Calculated properties

## 2H-WS$_2$:Sb (P63/mmc, 6.25% S-site substitution, [Sb] = 2.3×10²¹ cm⁻³), periodically doped bulk layered solid, neutral dopants, cell held at the pristine r2SCAN+rVV10 size and shape, no spin-orbit interaction
HSE06 on r2SCAN+rVV10 geometries results
remark: not checked against measurements
computed band gap E$_g$ of the undoped host: 1.576 eV

## ZnO (P63mc) with As on 6.25% of the Zn sites (2.6×10²¹ cm⁻³), periodic array of neutral dopants, at the undoped r2SCAN lattice, site symmetry m, no spin-orbit coupling
HSE06 on r2SCAN geometries results
remark: not checked against measurements
computed band gap E$_g$ of the undoped host: 2.514 eV

## 2H-WS2 (P63/mmc) with Cl on 6.25% of the S sites (2.3×10²¹ cm⁻³), bulk layered crystal, periodic array of neutral dopants, at the undoped r2SCAN+rVV10 lattice, site symmetry 3m, no spin-orbit coupling
HSE06 on r2SCAN+rVV10 geometries results
remark: not checked against measurements
computed band gap E$_g$ of the undoped host: 1.576 eV

## AlSb (F-43m) with Si on 6.25% of the Sb sites (1.1×10²¹ cm⁻³), periodic array of neutral dopants, at the undoped r2SCAN+rVV10 lattice, no spin-orbit coupling
TASK on r2SCAN geometries results
remark: not checked against measurements
computed band gap E$_g$ of the undoped host: 2.083 eV

## heavily germanium-doped AlN (P63mc, 2.78% of the aluminum replaced, 1.3×10²¹ dopant atoms/cm³), neutral dopants in a periodic supercell, undoped r2SCAN lattice parameters, without SOC
LAK on r2SCAN geometries results
remark: not checked against measurements
computed band gap E$_g$ of the undoped host: 5.365 eV
computed bandgap from the top of the filled bands to the bottom of the empty bands in the doped cell, on the sampled k-mesh: 0.787 eV

## Tl-doped ZnO (P63mc, 1.39% of Zn sites substituted, 5.9×10²⁰ cm⁻³), neutral dopants in a periodic supercell, undoped r2SCAN lattice parameters, without SOC
LAK on r2SCAN geometries results
remark: not checked against measurements
computed band gap E$_g$ of the undoped host: 1.463 eV

## substitutionally Cl-doped w-CdSe (P6₃mc), Cl_Se at 1.39% site fraction of the Se sublattice, 2.4×10²⁰ cm⁻³, periodic doping, neutral charge state, lattice vectors held at pristine r2SCAN+rVV10 values, SOC off
TASK on r2SCAN geometries results
remark: not checked against measurements
computed band gap E$_g$ of the undoped host: 2.083 eV

## γ-InSe (R3m) doped with Cd on 3.12% of the In sites (5.3×10²⁰ cm⁻³), bulk, neutral dopants in a periodic supercell, site with 3 Se and 1 In neighbors below the layer midplane (along z), pristine r2SCAN+rVV10 lattice constants, 3m site symmetry, SOC neglected
HSE06 on r2SCAN+rVV10 geometries results
remark: not checked against measurements
computed band gap E$_g$ of the undoped host: 1.118 eV